{"compound": "C₁₄H₁₀N₆S₄Zn", "space_group": "P2₁2₁2, orthorhombic", "system": "sulfur vacancy (V_S), site 4c at 0.25 0.56 0.21, in equilibrium with the phases into which the crystal would decompose", "method": "r²SCAN+rVV10 with HSE06 band edges", "formation energy with the Fermi level at midgap [eV]": 1.17}
{"compound": "Ba₂NdSbO₆", "space_group": "R3̄, rhombohedral", "system": "barium-site potassium (K_Ba), in the growth that favours it most", "method": "r²SCAN with HSE06 band edges", "formation energy with the Fermi level at midgap [eV]": -0.84}